Computed values

Task: estimate the r2SCAN+U+rVV10 result for FeAuBr5 in C2/c, No. 15.
Answer: EFG Vzz (Au) 11.4 ×10²¹ V/m², η of the EFG at Au 0.90, Au quadrupolar coupling constant CQ (absolute value) 151 MHz and highest zero-field quadrupole resonance frequency of the Au nuclei 85.0 MHz

Task: estimate the r2SCAN result for Hf2MnIr in P4/mmm, No. 123.
Answer: EFG Vzz (Ir) 24.8 ×10²¹ V/m², η of the EFG at Ir 0.00, Ir quadrupolar coupling constant CQ (absolute value) 490 MHz and highest zero-field quadrupole resonance frequency of the Ir nuclei 245 MHz

Q: What does r2SCAN give for BaLaPt2Zn2 in P-3m1, No. 164?
A: The EFG Vzz (Pt) is 20.9 ×10²¹ V/m² and the η of the EFG at Pt is 0.00.

Task: estimate the r2SCAN result for BaPt2Ga in R-3m, No. 166.
Answer: EFG Vzz (Pt) 21.6 ×10²¹ V/m² and η of the EFG at Pt 0.00

Task: estimate the r2SCAN result for HfTiFe2Ir2Al2 in P-4m2, No. 115.
Answer: EFG Vzz (Hf) -0.121 ×10²¹ V/m², Hf quadrupolar coupling constant CQ (absolute value) 9.90 MHz and highest zero-field quadrupole resonance frequency of the Hf nuclei 2.12 MHz

Q: What does r2SCAN give for Y4GaSb in C2/c, No. 15?
A: The EFG Vzz (Ga) is 7.94 ×10²¹ V/m², the η of the EFG at Ga is 0.22, the Ga quadrupolar coupling constant CQ (absolute value) is 32.8 MHz, the highest zero-field quadrupole resonance frequency of the Ga nuclei is 16.5 MHz, the EFG Vzz (Sb) is 9.21 ×10²¹ V/m² and the η of the EFG at Sb is 0.56.

Task: estimate the r2SCAN+U result for AgNiAuO4 in Imma, No. 74.
Answer: EFG Vzz (Au) -12.8 ×10²¹ V/m², η of the EFG at Au 0.75, Au quadrupolar coupling constant CQ (absolute value) 169 MHz and highest zero-field quadrupole resonance frequency of the Au nuclei 91.9 MHz

Q: What does r2SCAN give for LuPt2B in P6222, No. 180?
A: The EFG Vzz (Pt) is 16.6 ×10²¹ V/m² and the η of the EFG at Pt is 0.33.

Q: What does r2SCAN give for SrIr2Ga2 in Fddd?
A: The EFG Vzz (Ir) is 32.0 ×10²¹ V/m² and the η of the EFG at Ir is 0.08.

Task: estimate the r2SCAN result for Sc2PtAu6 in C2/m.
Answer: EFG Vzz (Pt) -20.5 ×10²¹ V/m² and η of the EFG at Pt 0.61

Task: estimate the r2SCAN result for HfTiCo2Ir2Zn2 in P-4m2, No. 115.
Answer: EFG Vzz (Ir) -1.23 ×10²¹ V/m², η of the EFG at Ir 0.47, Ir quadrupolar coupling constant CQ (absolute value) 24.3 MHz and highest zero-field quadrupole resonance frequency of the Ir nuclei 12.6 MHz

Task: estimate the r2SCAN+rVV10 result for K5AuO2 in Cmcm, No. 63.
Answer: EFG Vzz (Au) 2.90 ×10²¹ V/m², η of the EFG at Au 0.53, Au quadrupolar coupling constant CQ (absolute value) 38.3 MHz and highest zero-field quadrupole resonance frequency of the Au nuclei 20.0 MHz